First-principles data

| formula | symmetry | case | method | result |
|---|---|---|---|---|
| Mo3GeSi5 | I4mm | +2% biaxial strain in the (110) plane | optPBE-vdW | N(E) within ~0.2 eV of EF 0.129 states/eV per atom; strain energy Es 15.26 meV atom⁻¹; mean biaxial stress (tension positive) 8.303 GPa |
| tetragonal nickel aluminum selenide Ni5AlSe2 | I4/mmm | +0.75% equibiaxial strain in (001) | vdW-DF-cx | N(E) within ~0.2 eV of EF 0.583 states/eV per atom |
| trigonal ZnAsP | P3m1 | - | r²SCAN | N(E) within ~0.2 eV of EF 0.307 states/eV per atom; average Fermi velocity 9.080 10⁵ m/s |
| hexagonal yttrium copper germanide YCuGe | P-6m2 | - | optPBE-vdW | N(E) within ~0.2 eV of EF 0.602 states/eV per atom; average Fermi velocity 4.627 10⁵ m/s |
| cubic strontium niobium oxide SrNbO3 | Pm-3m | fixed SrRuO3 cell | rSCAN | N(E) within ~0.2 eV of EF 0.221 states/eV per atom |
| monoclinic Au4BSi | C2/m | fixed Pt4BSi cell | HSE | N(E) within ~0.2 eV of EF 0.288 states/eV per atom |
| TaNbMn2Cr2 | Imm2 | on the lattice of TaNbV2Cr2 | GGA-PBEsol | N(E) within ~0.2 eV of EF 1.306 states/eV per atom; spin polarisation of the electronic states near the Fermi level 20.17 %; maximum local spin moment 1.114 μB |
| cubic tantalum tungsten silicide Ta6WSi | Pm-3 | - | GGA-PBEsol | N(E) within ~0.2 eV of EF 0.779 states/eV per atom; modulus of rigidity (Hill average) 89.24 GPa; VRH-averaged elastic modulus E 235.6 GPa; C11 361.0 GPa; C12 146.9 GPa; C44 79.01 GPa |